Compound & Symmetry & Functional & Computed bandgap [eV] \\
\hline
ZrWO5 & Pm & GGA-PBEsol & 0.8 \\